Formula & Method & C-O distance in the transition state (breaking bond) [Å] & Magnitude of the transition state's imaginary frequency (rigid slab) [cm-1] & Net Bader charge on the adsorbate in the transition state [e] & Zero-point correction to the forward barrier [eV] \\
\hline
loss of one O atom from adsorbed CC(O)CO to the Mo(111) surface, leaving CC(C)O* and O* & rev-vdW-DF2 & 1.91 & 416 & -2.90 & -0.05 \\